Calculated properties

According to r²SCAN with spin-orbit coupling, stannite CdCu2SiTe4 has a r²SCAN-calculated overall uniaxial share of spin polarisation at the valence band edge of 50 %, a conduction-band-edge spin splitting calculated with r²SCAN of 13 meV, a linear spin-splitting coefficient at the conduction band minimum (r2SCAN) of 0.53 eV Å, a Rashba contribution to the spin texture at the conduction band edge (r2SCAN) of 97 %, a r²SCAN single-axis weight of the spin polarisation at the bottom of the conduction band of 66 % and a r²SCAN-calculated overall uniaxial share of spin polarisation at the conduction band edge of 50 %. According to r²SCAN with spin-orbit coupling, chalcopyrite copper aluminum ditelluride has a r²SCAN-calculated overall uniaxial share of spin polarisation at the valence band edge of 50 %, a conduction-band-edge spin splitting calculated with r²SCAN of 0.000 meV, a linear spin-splitting coefficient at the conduction band minimum (r2SCAN) of 0.03 eV Å, a Rashba contribution to the spin texture at the conduction band edge (r2SCAN) of 0.00 % and a valley splitting at the valence band maximum (r2SCAN) of 0.000 meV.